Simulation summary

An ordered monolayer of the thiol C7H8S (R-SH → RS* + H*, R = benzyl, H* on a surface anion) on pristine (110) surface of rutile TiO2 was studied in r2SCAN+rVV10 on rev-vdW-DF2 geometries (remark: not checked against measurements; sensitive to the slab's thickness; a small difference, which magnifies errors; at one density or more, protons moved, so the layer isn't quite the equation's product), where its ΔE_rxn per additional molecule for a coverage change from 2.61 to 3.49 nm⁻² (exothermic if negative) equals -1.7 eV.